Computed values

[r²SCAN] Li2C2O4·8H2O in P-1: calculated band gap = 4.00 eV
[r²SCAN] PtGaSi2 in Cmcm: volume = 17.7 Å³/atom
[r2SCAN+rVV10] Ba2Mn2BeAs2Te2 in P-4m2: net magnetic moment = 0.00 μB/atom
[r²SCAN] LiMnPt in P4/mmm: formation energy = -0.47 eV/atom
[r2SCAN+rVV10] CuGa2RhS5 in Cmc2_1: net magnetic moment = 0.00 μB/atom
[HSE06] Mn2VO5 in C2/c: mean altermagnetic splitting in HSE06 = 0.083 eV
[r2SCAN+rVV10] BaZnSi3 in Pnma: shear modulus = 46 GPa, Young's modulus = 112 GPa
[r²SCAN] BaNiC in C2/m: volume = 19.7 Å³/atom
[r²SCAN] In2Tc2O7 in Fd-3m: formation energy = -1.71 eV/atom
[GW (G₀W₀@r2SCAN)] K5TbCu8F32 in P422, start: r²SCAN (remark: 4f levels left out): calculated band gap = 5.57 eV
[r2SCAN+U] layered LiVO2 in R-3m: formation energy = -2.48 eV/atom
[r2SCAN+rVV10] AgMg2InTe4 in I-4: shear modulus = 13 GPa, Young's modulus = 36 GPa